Simulation summary

We ran r2SCAN+U on CeHfV2O6 (space group P1) and found that its atomic volume is 12 Å^3/atom.
When CmVO₃ (space group Pnma) is calculated with r2SCAN+U, the atomic volume is 12 Å^3/atom.